{"formula": "monoclinic CaIn2S3O", "sg": "Cm, No. 8", "xc": "DFT (PBEsol)", "mean distance from the In site to its 6 nearest neighbours [Å]": 2.534}
{"formula": "tetragonal SrAuSn", "sg": "P4/nmm, No. 129", "case": "in the unit cell of SrRhSn", "xc": "r2SCAN meta-GGA", "resistivity at 300 K [μΩ cm]": 87}
{"formula": "tetragonal Hf2InAlC", "sg": "P4/mmm, No. 123", "xc": "PET-OMAD-S (machine-learned potential)", "bulk modulus [GPa]": 139}
{"formula": "monoclinic BaGaH5", "sg": "P21, No. 4", "xc": "r2SCAN meta-GGA", "remark": "without LO-TO splitting", "highest zone-center phonon [cm-1]": 1978}